According to r2SCAN meta-GGA, an O atom (bonded to 1 In and 2 Ga; 2.81 Å from the defect) at an O vacancy holding two H (charge 0; as two H on metals; the missing O was bonded to 1 In and 2 Ga; nearest metals Ga at 1.8 Å, In at 2.2 Å, Ga at 2.4 Å, Ga at 3.4 Å and Ga at 3.8 Å) in amorphous In-Ga-Zn-O (In:Ga:Zn = 2:3:1) (remark: not checked against measurements; a learned potential made the glass; with the core hole its sign may differ) has an initial-state O 1s binding energy relative to the average for oxygen in the defect-free film of -0.37 eV and an initial-state oxygen 1s core-electron binding energy minus that of the same atom without the defect of -0.15 eV. According to r2SCAN meta-GGA, an O atom (bonded to 3 Ga; 3.83 Å from the defect) at interstitial H (charge +1; as a hydroxyl; nearest metals Ga at 2.4 Å, Ga at 2.7 Å, Ga at 3.1 Å, Ga at 3.3 Å and Ga at 3.3 Å) in amorphous Ga2O3 (remark: not checked against measurements; a learned potential made the glass; without the cell's charged background, about 0.2 eV higher per unit of positive charge; with the core hole its sign may differ) has an initial-state O 1s binding energy relative to the average for oxygen in the defect-free film of -0.77 eV and an initial-state oxygen 1s core-electron binding energy minus that of the same atom without the defect of -0.04 eV. According to r2SCAN meta-GGA, an O atom (neighbours In at 2.09 Å (which has 5 O), In at 2.19 Å (5 O), In at 2.25 Å (6 O)) in amorphous In-Zn-O with In:Zn = 5:1 (defect-free, quenched sample 5) (remark: not checked against measurements; a learned potential made the glass) has an initial-state O 1s binding energy relative to the average for oxygen in the defect-free film of -0.21 eV. According to r2SCAN meta-GGA, an O atom (bonded to 1 In and 2 Ga; 3.06 Å from the defect) at interstitial H (charge +1; as a hydroxyl; nearest metals Ga at 2.2 Å, Ga at 2.4 Å, Ga at 2.7 Å, Ga at 2.7 Å and Ga at 2.8 Å) in amorphous In-Ga-O with In:Ga = 1:2 (remark: not checked against measurements; a learned potential made the glass; includes a lasting rearrangement of the glass; without the cell's charged background, about 0.2 eV higher per unit of positive charge; with the core hole its sign may differ) has an initial-state O 1s binding energy relative to the average for oxygen in the defect-free film of -0.12 eV and an initial-state oxygen 1s core-electron binding energy minus that of the same atom without the defect of 0.07 eV. According to r2SCAN meta-GGA, an O atom (bonded to 3 In and 1 Zn; 2.83 Å from the defect) at interstitial H (charge -1; as H on metal; nearest metals In at 2.0 Å, In at 2.0 Å, Zn at 2.6 Å, Zn at 3.0 Å and Ga at 3.2 Å) in amorphous In-Ga-Zn oxide (In:Ga:Zn = 5:1:3) (remark: not checked against measurements; a learned potential made the glass; usually not the lowest form at this charge; without the cell's charged background, about 0.2 eV higher per unit of positive charge; with the core hole its sign may differ) has an initial-state O 1s binding energy relative to the average for oxygen in the defect-free film of 0.16 eV and an initial-state oxygen 1s core-electron binding energy minus that of the same atom without the defect of -0.10 eV. At the r2SCAN meta-GGA level, an O atom (bonded to 2 Ga and 2 Zn; 3.16 Å from the defect) at an O vacancy holding two H (charge +2; as one H on metal and a hydroxyl; the missing O was bonded to 2 Ga and 1 Zn; nearest metals Ga at 1.5 Å, Zn at 2.4 Å, Ga at 2.5 Å, Zn at 3.1 Å and Zn at 3.3 Å) in amorphous Ga-Zn oxide (Ga:Zn = 1:1) (remark: not checked against measurements; a learned potential made the glass; without the cell's charged background, about 0.2 eV higher per unit of positive charge; with the core hole its sign may differ) shows an initial-state O 1s binding energy relative to the average for oxygen in the defect-free film of 0.53 eV and an initial-state oxygen 1s core-electron binding energy minus that of the same atom without the defect of 0.67 eV. At the r2SCAN meta-GGA level, an O atom (bonded to 2 Ga and 1 Zn; to 2 Ga and 2 Zn without the defect; 3.85 Å from the defect) at interstitial H (charge +1; as a hydroxyl; nearest metals Zn at 2.4 Å, Zn at 2.5 Å, Ga at 2.6 Å, Zn at 2.7 Å and Ga at 3.0 Å) in amorphous Ga-Zn-O with Ga:Zn = 2:1 (remark: not checked against measurements; a learned potential made the glass; includes a lasting rearrangement of the glass; without the cell's charged background, about 0.2 eV higher per unit of positive charge; with the core hole its sign may differ) shows an initial-state O 1s binding energy relative to the average for oxygen in the defect-free film of 0.14 eV and an initial-state oxygen 1s core-electron binding energy minus that of the same atom without the defect of 0.03 eV. According to r2SCAN meta-GGA, an O atom (bonded to 2 In and 2 Zn; 2.92 Å from the defect) at an O vacancy (charge +2; the missing O was bonded to 2 In and 2 Zn; nearest metals In at 2.2 Å, Zn at 2.3 Å, Zn at 2.5 Å, In at 2.7 Å and Zn at 2.9 Å) in amorphous In-Zn-O with In:Zn = 1:1 (remark: not checked against measurements; a learned potential made the glass; includes a lasting rearrangement of the glass; without the cell's charged background, about 0.2 eV higher per unit of positive charge; with the core hole its sign may differ) has an initial-state O 1s binding energy relative to the average for oxygen in the defect-free film of 0.33 eV and an initial-state oxygen 1s core-electron binding energy minus that of the same atom without the defect of 0.14 eV. At the r2SCAN meta-GGA level, an O atom (bonded to 1 In and 2 Zn; 3.44 Å from the defect) at an O vacancy with one H 3.1 Å away (charge -1; as H on metal; the missing O was bonded to 1 Ga and 2 Zn; the metals nearest to the vacant site are Zn at 1.6 Å, Ga at 1.6 Å, Zn at 2.2 Å, Zn at 2.6 Å and In at 3.3 Å) in amorphous In-Ga-Zn oxide (In:Ga:Zn = 2:1:1) (remark: not checked against measurements; a learned potential made the glass; the structure isn't a minimum in HSE06; it may ionize in a larger cell; metals trap two of the electrons, and in HSE06 such forms are almost never as stable as charge +1; without the cell's charged background, about 0.2 eV higher per unit of positive charge; with the core hole its sign may differ) shows an initial-state O 1s binding energy relative to the average for oxygen in the defect-free film of -0.61 eV and an initial-state oxygen 1s core-electron binding energy minus that of the same atom without the defect of 0.19 eV. At the r2SCAN meta-GGA level, an O atom (bonded to 1 Ga and 2 Zn; 3.38 Å from the defect) at an O vacancy (charge +2; the missing O was bonded to 4 Zn; nearest metals Zn at 2.4 Å, Zn at 2.5 Å, Zn at 2.7 Å, Zn at 2.8 Å and Zn at 3.2 Å) in amorphous Ga-Zn-O with Ga:Zn = 1:2 (remark: not checked against measurements; a learned potential made the glass; without the cell's charged background, about 0.2 eV higher per unit of positive charge; with the core hole its sign may differ) shows an initial-state O 1s binding energy relative to the average for oxygen in the defect-free film of 0.26 eV and an initial-state oxygen 1s core-electron binding energy minus that of the same atom without the defect of 0.06 eV. At the r2SCAN meta-GGA level, an O atom (bonded to 2 In and 1 Ga; 2.66 Å from the defect) at interstitial H (charge -1; as H on metal; nearest metals Zn at 1.6 Å, In at 2.4 Å, Ga at 2.9 Å, In at 3.0 Å and In at 3.0 Å) in amorphous In-Ga-Zn-O (In:Ga:Zn = 4:1:1) (remark: not checked against measurements; a learned potential made the glass; usually not the lowest form at this charge; without the cell's charged background, about 0.2 eV higher per unit of positive charge; with the core hole its sign may differ) shows an initial-state O 1s binding energy relative to the average for oxygen in the defect-free film of -0.25 eV and an initial-state oxygen 1s core-electron binding energy minus that of the same atom without the defect of -0.16 eV. At the r2SCAN meta-GGA level, an O atom (bonded to 1 Ga and 2 Zn; 3.69 Å from the defect) at an O vacancy (charge 0; the missing O was bonded to 1 Ga and 3 Zn; nearest metals Ga at 1.6 Å, Zn at 1.7 Å, Zn at 2.6 Å, Zn at 2.8 Å and Ga at 3.2 Å) in amorphous Ga-Zn oxide (Ga:Zn = 1:5) (remark: not checked against measurements; a learned potential made the glass; with the core hole its sign may differ) shows an initial-state O 1s binding energy relative to the average for oxygen in the defect-free film of -0.30 eV and an initial-state oxygen 1s core-electron binding energy minus that of the same atom without the defect of -0.11 eV. At the r2SCAN meta-GGA level, an O atom (neighbours Zn at 1.92 Å (which has 3 O), Zn at 1.98 Å (4 O), In at 2.15 Å (6 O); 2.23 Å from the defect) at an O vacancy with one H 3.9 Å away (charge -1; as H on metal; the missing O was bonded to 1 In and 3 Zn; the metals nearest to the vacant site are Zn at 1.5 Å, Zn at 1.7 Å, Zn at 1.8 Å, Zn at 2.6 Å and Zn at 2.9 Å) in amorphous In-Zn-O with In:Zn = 1:3 (remark: not checked against measurements; a learned potential made the glass; metals trap two of the electrons, and in HSE06 such forms are almost never as stable as charge +1; without the cell's charged background, about 0.2 eV higher per unit of positive charge; with the core hole its sign may differ) shows an initial-state O 1s binding energy relative to the average for oxygen in the defect-free film of -0.47 eV and an initial-state oxygen 1s core-electron binding energy minus that of the same atom without the defect of -1.08 eV. According to r2SCAN meta-GGA, an O atom (bonded to 1 Ga and 3 Zn; 2.52 Å from the defect) at an O vacancy with one H 4.2 Å away (charge -1; as H on metal; the missing O was bonded to 1 Ga and 3 Zn; the metals nearest to the vacant site are Zn at 1.4 Å, Zn at 1.4 Å, Zn at 1.6 Å, Zn at 3.4 Å and Zn at 3.4 Å) in amorphous In-Ga-Zn-O (In:Ga:Zn = 1:3:6) (remark: not checked against measurements; a learned potential made the glass; metals trap two of the electrons, and in HSE06 such forms are almost never as stable as charge +1; without the cell's charged background, about 0.2 eV higher per unit of positive charge; with the core hole its sign may differ) has an initial-state O 1s binding energy relative to the average for oxygen in the defect-free film of 0.13 eV and an initial-state oxygen 1s core-electron binding energy minus that of the same atom without the defect of 0.10 eV. According to r2SCAN meta-GGA, an O atom (bonded to 1 In and 3 Ga; 2.77 Å from the defect) at an O vacancy holding two H (charge 0; as two H on metals; the missing O was bonded to 3 Ga and 1 Zn; nearest metals Ga at 1.7 Å, Ga at 2.0 Å, Ga at 2.4 Å, Zn at 2.7 Å and Ga at 3.5 Å) in amorphous In-Ga-Zn-O (In:Ga:Zn = 1:4:1) (remark: not checked against measurements; a learned potential made the glass; with the core hole its sign may differ) has an initial-state O 1s binding energy relative to the average for oxygen in the defect-free film of -0.10 eV and an initial-state oxygen 1s core-electron binding energy minus that of the same atom without the defect of 0.01 eV. According to r2SCAN meta-GGA, an O atom (bonded to 3 Ga; 3.40 Å from the defect) at interstitial H (charge -1; as H on metal; nearest metals Ga at 1.7 Å, In at 1.8 Å, Ga at 2.3 Å, In at 2.8 Å and Ga at 3.6 Å) in amorphous In-Ga-O with In:Ga = 1:5 (remark: not checked against measurements; a learned potential made the glass; usually not the lowest form at this charge; without the cell's charged background, about 0.2 eV higher per unit of positive charge; with the core hole its sign may differ) has an initial-state O 1s binding energy relative to the average for oxygen in the defect-free film of 0.14 eV and an initial-state oxygen 1s core-electron binding energy minus that of the same atom without the defect of -0.38 eV. At the r2SCAN meta-GGA level, an O atom (of a hydroxyl; neighbours Zn at 1.95 Å (which has 4 O), Zn at 1.99 Å (4 O), Zn at 2.10 Å (4 O); H at 1.023 and 2.28 Å; 1.02 Å from the defect) at two interstitial H from a split H2 (charge 0; as one H on metal and a hydroxyl; the metals nearest to either H are In at 1.9 Å, Zn at 2.4 Å, Zn at 2.4 Å, Zn at 2.5 Å and Zn at 2.5 Å) in amorphous In-Ga-Zn-O (In:Ga:Zn = 2:1:2) (remark: not checked against measurements; a learned potential made the glass; with the core hole its sign may differ) shows an initial-state O 1s binding energy relative to the average for oxygen in the defect-free film of 0.98 eV and an initial-state oxygen 1s core-electron binding energy minus that of the same atom without the defect of 1.36 eV. At the r2SCAN meta-GGA level, an O atom (bonded to 3 Ga; 2.66 Å from the defect) at an O vacancy (charge 0; the missing O was bonded to 1 In, 1 Ga and 1 Zn; nearest metals Ga at 1.6 Å, Zn at 1.8 Å, In at 2.5 Å, Zn at 3.2 Å and Ga at 3.3 Å) in amorphous In-Ga-Zn-O (In:Ga:Zn = 1:2:1) (remark: not checked against measurements; a learned potential made the glass; with the core hole its sign may differ) shows an initial-state O 1s binding energy relative to the average for oxygen in the defect-free film of 0.42 eV and an initial-state oxygen 1s core-electron binding energy minus that of the same atom without the defect of -0.23 eV. At the r2SCAN meta-GGA level, an O atom (bonded to 2 Ga and 2 Zn; 3.68 Å from the defect) at interstitial H (charge -1; as a hydroxyl; nearest metals Zn at 2.3 Å, Zn at 2.4 Å, In at 3.0 Å, Ga at 3.0 Å and In at 3.0 Å) in amorphous InGaZnO4 cooled from the melt at 270 K/ps (remark: not checked against measurements; a learned potential made the glass; metals trap two of the electrons, and in HSE06 such forms are almost never as stable as charge +1; without the cell's charged background, about 0.2 eV higher per unit of positive charge; with the core hole its sign may differ) shows an initial-state O 1s binding energy relative to the average for oxygen in the defect-free film of 0.17 eV and an initial-state oxygen 1s core-electron binding energy minus that of the same atom without the defect of 0.12 eV. According to r2SCAN meta-GGA, an O atom (bonded to 2 In and 2 Zn; 3.61 Å from the defect) at an O vacancy with one H 3.3 Å away (charge -1; as H on metal; the missing O was bonded to 3 In and 1 Zn; the metals nearest to the vacant site are In at 1.8 Å, In at 1.9 Å, In at 2.0 Å, In at 3.4 Å and In at 3.5 Å) in amorphous In-Zn-O with In:Zn = 2:1 (remark: not checked against measurements; a learned potential made the glass; metals trap two of the electrons, and in HSE06 such forms are almost never as stable as charge +1; without the cell's charged background, about 0.2 eV higher per unit of positive charge; with the core hole its sign may differ) has an initial-state O 1s binding energy relative to the average for oxygen in the defect-free film of 0.46 eV and an initial-state oxygen 1s core-electron binding energy minus that of the same atom without the defect of 0.09 eV. According to r2SCAN meta-GGA, an O atom (bonded to 4 In; 3.55 Å from the defect) at an O vacancy with one H 2.7 Å away (charge -1; as H on metal; the missing O was bonded to 3 In; the metals nearest to the vacant site are Ga at 1.6 Å, In at 2.1 Å, In at 2.1 Å, In at 2.2 Å and In at 3.9 Å) in amorphous In-Ga-Zn oxide (In:Ga:Zn = 10:1:1) (remark: not checked against measurements; a learned potential made the glass; it may ionize in a larger cell; metals trap two of the electrons, and in HSE06 such forms are almost never as stable as charge +1; without the cell's charged background, about 0.2 eV higher per unit of positive charge; with the core hole its sign may differ) has an initial-state O 1s binding energy relative to the average for oxygen in the defect-free film of 0.20 eV and an initial-state oxygen 1s core-electron binding energy minus that of the same atom without the defect of 0.03 eV. According to r2SCAN meta-GGA, an O atom (bonded to 1 In, 1 Ga and 1 Zn; to 1 In, 1 Ga and 2 Zn without the defect; 3.16 Å from the defect) at interstitial H (charge -1; as H on metal; nearest metals Ga at 1.7 Å, In at 1.9 Å, In at 2.3 Å, Zn at 3.2 Å and Ga at 3.5 Å) in amorphous In-Ga-Zn-O (In:Ga:Zn = 3:1:2) (remark: not checked against measurements; a learned potential made the glass; usually not the lowest form at this charge; without the cell's charged background, about 0.2 eV higher per unit of positive charge; with the core hole its sign may differ) has an initial-state O 1s binding energy relative to the average for oxygen in the defect-free film of 0.14 eV and an initial-state oxygen 1s core-electron binding energy minus that of the same atom without the defect of 0.00 eV. According to r2SCAN meta-GGA, an O atom (bonded to 2 In and 2 Ga; 3.96 Å from the defect) at an O vacancy holding one H (charge -1; as H on metal; the missing O was bonded to 2 In and 1 Ga; nearest metals In at 1.9 Å, In at 2.1 Å, Ga at 2.4 Å, Ga at 3.3 Å and Ga at 3.4 Å) in amorphous In-Ga-Zn oxide (In:Ga:Zn = 3:2:1) (remark: not checked against measurements; a learned potential made the glass; it may ionize in a larger cell; metals trap two of the electrons, and in HSE06 such forms are almost never as stable as charge +1; without the cell's charged background, about 0.2 eV higher per unit of positive charge; with the core hole its sign may differ) has an initial-state O 1s binding energy relative to the average for oxygen in the defect-free film of -0.16 eV and an initial-state oxygen 1s core-electron binding energy minus that of the same atom without the defect of -0.46 eV. At the r2SCAN meta-GGA level, an O atom (bonded to 4 Zn; 3.83 Å from the defect) at an O vacancy (charge +2; the missing O was bonded to 4 Zn; nearest metals Zn at 2.1 Å, Zn at 2.4 Å, Zn at 2.5 Å, Zn at 3.1 Å and Zn at 3.2 Å) in amorphous In-Zn oxide (In:Zn = 1:5) (remark: not checked against measurements; a learned potential made the glass; includes a lasting rearrangement of the glass; without the cell's charged background, about 0.2 eV higher per unit of positive charge; with the core hole its sign may differ) shows an initial-state O 1s binding energy relative to the average for oxygen in the defect-free film of -0.17 eV and an initial-state oxygen 1s core-electron binding energy minus that of the same atom without the defect of -0.16 eV. At the r2SCAN meta-GGA level, an O atom (bonded to 4 Zn; 2.79 Å from the defect) at an O vacancy with one H 2.1 Å away (charge -1; as H on metal; the missing O was bonded to 1 Ga and 2 Zn; the metals nearest to the vacant site are Ga at 1.5 Å, Zn at 1.6 Å, Zn at 1.9 Å, Ga at 3.3 Å and Zn at 3.4 Å) in amorphous In-Ga-Zn oxide (In:Ga:Zn = 1:1:4) (remark: not checked against measurements; a learned potential made the glass; it may ionize in a larger cell; metals trap two of the electrons, and in HSE06 such forms are almost never as stable as charge +1; without the cell's charged background, about 0.2 eV higher per unit of positive charge; with the core hole its sign may differ) shows an initial-state O 1s binding energy relative to the average for oxygen in the defect-free film of -0.51 eV and an initial-state oxygen 1s core-electron binding energy minus that of the same atom without the defect of -0.05 eV. According to r2SCAN meta-GGA, an O atom (bonded to 1 Ga and 2 Zn; 3.75 Å from the defect) at an O vacancy with one H 4.8 Å away (charge -1; as H on metal; the missing O was bonded to 1 In and 2 Zn; the metals nearest to the vacant site are In at 1.4 Å, Zn at 2.0 Å, Zn at 2.5 Å, Zn at 3.1 Å and Zn at 3.3 Å) in amorphous In-Ga-Zn-O (In:Ga:Zn = 1:1:2) (remark: not checked against measurements; a learned potential made the glass; metals trap two of the electrons, and in HSE06 such forms are almost never as stable as charge +1; without the cell's charged background, about 0.2 eV higher per unit of positive charge; with the core hole its sign may differ) has an initial-state O 1s binding energy relative to the average for oxygen in the defect-free film of -0.32 eV and an initial-state oxygen 1s core-electron binding energy minus that of the same atom without the defect of 0.14 eV. At the r2SCAN meta-GGA level, an O atom (bonded to 1 In and 4 Zn; 1.98 Å from the defect) at interstitial H (charge +1; as a hydroxyl; nearest metals Zn at 2.4 Å, Zn at 2.5 Å, Zn at 2.5 Å, In at 2.6 Å and Zn at 2.6 Å) in amorphous In-Zn oxide (In:Zn = 1:2) (remark: not checked against measurements; a learned potential made the glass; without the cell's charged background, about 0.2 eV higher per unit of positive charge; with the core hole its sign may differ) shows an initial-state O 1s binding energy relative to the average for oxygen in the defect-free film of 0.19 eV and an initial-state oxygen 1s core-electron binding energy minus that of the same atom without the defect of 0.30 eV. At the r2SCAN meta-GGA level, an O atom (neighbours In at 2.10 Å (which has 5 O), In at 2.13 Å (6 O), In at 2.14 Å (5 O); 2.3 Å from the defect) at interstitial H (charge -1; as H on metal; nearest metals Ga at 1.6 Å, In at 2.3 Å, In at 3.0 Å, Ga at 3.4 Å and In at 3.5 Å) in amorphous In-Ga-O with In:Ga = 3:1 (remark: not checked against measurements; a learned potential made the glass; usually not the lowest form at this charge; includes a lasting rearrangement of the glass; without the cell's charged background, about 0.2 eV higher per unit of positive charge; with the core hole its sign may differ) shows an initial-state O 1s binding energy relative to the average for oxygen in the defect-free film of -0.77 eV and an initial-state oxygen 1s core-electron binding energy minus that of the same atom without the defect of -0.73 eV. According to r2SCAN meta-GGA, an O atom (bonded to 2 In, 1 Ga and 1 Zn; 3.00 Å from the defect) at interstitial H (charge +1; as a hydroxyl; nearest metals In at 2.6 Å, Ga at 2.7 Å, In at 2.7 Å, In at 2.9 Å and In at 3.0 Å) in amorphous In-Ga-Zn-O (In:Ga:Zn = 3:1:1) (remark: not checked against measurements; a learned potential made the glass; without the cell's charged background, about 0.2 eV higher per unit of positive charge; with the core hole its sign may differ) has an initial-state O 1s binding energy relative to the average for oxygen in the defect-free film of 0.62 eV and an initial-state oxygen 1s core-electron binding energy minus that of the same atom without the defect of 0.11 eV. According to r2SCAN meta-GGA, an O atom (bonded to 4 In; 2.78 Å from the defect) at interstitial H (charge +1; as a hydroxyl; nearest metals In at 2.4 Å, In at 2.7 Å, In at 2.7 Å, In at 2.8 Å and In at 2.8 Å) in a-In2O3 (remark: not checked against measurements; a learned potential made the glass; without the cell's charged background, about 0.2 eV higher per unit of positive charge; with the core hole its sign may differ) has an initial-state O 1s binding energy relative to the average for oxygen in the defect-free film of -0.25 eV and an initial-state oxygen 1s core-electron binding energy minus that of the same atom without the defect of -0.06 eV. At the r2SCAN meta-GGA level, an O atom (bonded to 2 In and 1 Ga; 3.72 Å from the defect) at interstitial H (charge -1; as a hydroxyl; nearest metals Ga at 2.3 Å, Ga at 2.6 Å, In at 2.6 Å, In at 2.9 Å and Ga at 3.1 Å) in amorphous In-Ga-O with In:Ga = 1:1 (remark: not checked against measurements; a learned potential made the glass; metals trap two of the electrons, and in HSE06 such forms are almost never as stable as charge +1; includes a lasting rearrangement of the glass; without the cell's charged background, about 0.2 eV higher per unit of positive charge; with the core hole its sign may differ) shows an initial-state O 1s binding energy relative to the average for oxygen in the defect-free film of -0.02 eV and an initial-state oxygen 1s core-electron binding energy minus that of the same atom without the defect of 0.01 eV. At the r2SCAN meta-GGA level, an O atom (bonded to 1 In and 2 Ga; 3.86 Å from the defect) at an O vacancy holding two H (charge +2; as one H on metal and a hydroxyl; the missing O was bonded to 1 In and 2 Ga; nearest metals Ga at 1.8 Å, Ga at 2.0 Å, In at 2.6 Å, In at 3.3 Å and In at 3.3 Å) in amorphous In-Ga-O with In:Ga = 2:1 (remark: not checked against measurements; a learned potential made the glass; includes a lasting rearrangement of the glass; without the cell's charged background, about 0.2 eV higher per unit of positive charge; with the core hole its sign may differ) shows an initial-state O 1s binding energy relative to the average for oxygen in the defect-free film of -0.02 eV and an initial-state oxygen 1s core-electron binding energy minus that of the same atom without the defect of -0.02 eV.